With r2SCAN+D4, we obtain for lithium chloride(11-20) surface [#186] (5.9 Å thin film) a computed band gap of 6.60 eV. Measurements on bulk LiCl (phase not stated) find a band gap of 9.4 eV (minimum gap).